DFT results

When Ca6MoH12 [R-3] is calculated with r2SCAN+rVV10, the maximum local moment m<sub>max</sub> is 0.03 Bohr magnetons, the volume magnetization μ<sub>0M</sub> is 0.05 T, the absolute DOS spin polarization at E<sub>F</sub> is 69 % and the energy advantage of parallel spin alignment over the best alternative arrangement is 73.5 meV per magnetic atom.
When LuTlS<sub>2</sub> [P6<sub>3</sub>/mmc, No. 194] is calculated with r2SCAN+rVV10, the magnetic moment per atom is 0.0 μB/atom.
When a (0001)-oriented surface of Th<sub>4</sub>Bi<sub>2</sub>LiTe<sub>3</sub> [R-3m, No. 166] is calculated with r2SCAN+rVV10, the γ<sub>surf</sub> is 0.3 J/m².
We ran r2SCAN+rVV10 on CuPb<sub>2</sub>I<sub>5</sub> [P3m1, No. 156] and found that its V/N is 38 A^3/atom.